Within WC, the (1 1 1) surface plane of cubic Fe [Fm-3m] (9.8 Å thick film) (remark: doubtful) is found to have a near-Fermi-level density of states (DOS, window half-width ≈ 0.2 eV) of 1.841 states/eV per atom.